DFT results

Q: What does r²SCAN give for TiCoB3 (Cmcm)?
A: The cell volume per atom is 8 Å3/atom.

Task: estimate the SevenNet-l3i5 (machine-learned potential) result for monoclinic TaNb2In (P2/c, No. 13) (2 + 2 superlattice).
Answer: formation enthalpy 0.2 eV per atom

Task: estimate the r²SCAN result for TiHfCN (C2/m).
Answer: calculated band-gap energy 0.0 eV

Q: What does PET-OMAD-S (machine-learned potential) give for IrPb2 (Fm-3m)?
A: The B0 is 94 GPa.